| formula | space group | case | functional | remark | result |
|---|---|---|---|---|---|
| the reaction SiClN(C(CH3)(NCH3))(CH3)* → SiN(C(CH3)(NCH3))(CH3)* + Cl* on Co/Si-terminated CoSi2(110) | - | - | optB88-vdW//rev-vdW-DF2 | not checked against measurements | ΔE of reaction with adsorbates at infinite separation -0.10 eV |
| hydroxylated h-La2O3(0001) with 10.0 OH nm⁻² | - | surface O atom (bonded to 5 La; 3.3 Å below the adsorbate-free surface's top heavy atom) beside the adsorbed product of the step O-H* + AlMe3 → O-AlMe2* + CH4, adsorption density 0.83 nm⁻² | r2SCAN on r2SCAN+rVV10 geometries | one of several forms of this termination; the surface is metastable, as it has a lower form; the product may have lower forms | net Bader charge of the oxygen atom in the ground state -1.39 e |
| aqueous cleavage of the Si-Si bond of SiF3-SiH2CH3 (a cluster model of carbon-doped silicon) by HF | - | explicit solvation by 3 further H2O, 1 mol dm⁻³ etchant, by an associative mechanism | DLPNO-CCSD(T)/CBS//B3LYP-D4 plus ωB97M-V/SMD solvation | this method missed its lab check | relative Gibbs energy of the pre-reactive complex (25 °C, separated reactants as zero) 29.2 kJ mol⁻¹; G(TS1) − G(separated reactants) for Si–F bond formation with H transfer at 25 °C 34.0 kJ mol⁻¹; ΔG(INT) vs. separated reactants (adduct, 25 °C) 22.6 kJ mol⁻¹; relative Gibbs energy of TS2 at 25 °C (Si-Si bond cleavage and 2 H transfers, separated reactants = 0) 140.1 kJ mol⁻¹; G_rel of the product complex (25 °C, reference: infinitely separated reactants) -102.1 kJ mol⁻¹ |
| Ga-Zn-O in the amorphous phase (Ga:Zn at. ratio 2:1) | - | Zn atom (bonded to 4 O; 2.47 Å from the defect) at interstitial H (charge +1; as a hydroxyl; nearest metals Ga at 2.4 Å, Ga at 2.5 Å, Zn at 2.5 Å, Ga at 2.6 Å and Ga at 3.4 Å) | LAK on r2SCAN geometries | such values missed their lab check; a learned potential made the glass; includes a lasting rearrangement of the glass | ⁶⁷Zn NQCC (C_Q) -17.2 MHz |
| ferroelectric orthorhombic hafnium(IV) oxide | - | C_O-C_O associate, charge +1, at a 4-fold site of O, C1 symmetry, atom: the other of the defect's two C, with 1 C, 4 Hf and 4 O as neighbours | r²SCAN | - | maximum eigenvalue of the atom's 3×3 on-site Hessian block (all other atoms frozen) 57.4 eV/Å²; second-largest eigenvalue of the single-atom Hessian (all other atoms frozen) 16.7 eV/Å²; self-force constant along the softest principal axis with the rest of the lattice frozen 6.12 eV/Å² |
| Al(CH3)3Br* dissociation into Al(CH3)3* and Br* on Al-terminated Al3Ta(110) with 8.6 preadsorbed C atoms per nm² | - | cell cross-section 1.4 nm^2 | RPBE//rev-vdW-DF2 | the surface itself rearranges; the layer rearranges into a lower form than its reference; the layer has a lower arrangement that the search missed; counts from the reactant's rearranged layer; may include a further rebuilding of the surface | forward activation barrier from the adsorbed reactant 0.94 eV |
| m-zirconium(IV) oxide | - | Tc_Zr defect, charge -1, spin 1, about C1 symmetry, nucleus: Tc with 6 O at 2.00 to 2.22 Å, part of the defect and with the most spin | DD-PBE0 on HSE06 geometries | not checked against measurements | quadrupole coupling constant C_Q of ⁹⁹Tc -55.8 MHz |
| hafnium zirconate | P-1 | Mn_i defect, chemically ordered alloy | r2SCAN with HSE06 band edges | a lower state may be missing; less sure for a partly filled d or f shell; an unsure finite-size correction; the host's gap may be too narrow | transition level ε(3+/4+) measured from the VBM 0.68 eV; transition level ε(3+/4+) measured down from the CBM 4.70 eV |